Computed values

DD-r²SCAN predicts that substitutional La on the Al site adjacent to substitutional Y on the Al site in alpha-alumina (R3̄c) (lowest-energy configuration for each charge state) (remark: not checked against measurements) has a lowest principal value of the elastic dipole (positive if it expands the crystal) (charge 0) of 31.4 eV, a middle principal value of the elastic dipole (positive if it expands the crystal) (charge 0) of 61.8 eV and a highest principal value of the elastic dipole (positive if it expands the crystal) (charge 0) of 65.1 eV.

r²SCAN predicts that substitutional Fe on the Ga site adjacent to substitutional P on the N site in gallium nitride (GaN) (lowest-energy configuration for each charge state) (remark: not checked against measurements) has a lowest principal value of the elastic dipole (positive if it expands the crystal) (charge -1, Fermi level at the valence band top) of 17.7 eV, a middle principal value of the elastic dipole (positive if it expands the crystal) (charge -1, Fermi level at the valence band top) of 18.8 eV and a highest principal value of the elastic dipole (positive if it expands the crystal) (charge -1, Fermi level at the valence band top) of 19.6 eV.